DFT results

| crystal | space group | theory | Re(ε) at 633 nm | absorptive part ε2 of the complex permittivity for 633 nm light |
|---|---|---|---|---|
| ScZr2Zn6 | No. 191 | DFT (r2SCAN) | -2.3 | 13 |
| HfZr2TaN4 | No. 10 | DFT (r2SCAN) | -19 | 3.3 |